Simulation summary

monoclinic SnVO2 (C2/m, No. 12)
functional: r²SCAN+U
Sn 5s partial density of states at the Fermi level per eV per Sn atom: 0.12
Sn 5p partial density of states at the Fermi level per eV per Sn atom: 0.20
V 3d partial density of states at the Fermi level per eV per V atom: 0.079
O 2p partial density of states at the Fermi level per eV per O atom: 0.031

monoclinic Ti6NbPt5 (P2/m, No. 10)
functional: r²SCAN
Ti 3d partial density of states at the Fermi level per eV per Ti atom: 0.77
Nb 4d partial density of states at the Fermi level per eV per Nb atom: 0.70
Pt 5d partial density of states at the Fermi level per eV per Pt atom: 0.25

LaTe2 (Pma2)
functional: r²SCAN+rVV10
La 5d partial density of states at the Fermi level per eV per La atom: 0.084
La 4f partial density of states at the Fermi level per eV per La atom: 0.021
Te 5s partial density of states at the Fermi level per eV per Te atom: 0.005
Te 5p partial density of states at the Fermi level per eV per Te atom: 0.075

Mn3Co (P-1)
functional: r²SCAN
Mn 3d partial density of states at the Fermi level per eV per Mn atom: 0.46
Co 3d partial density of states at the Fermi level per eV per Co atom: 0.26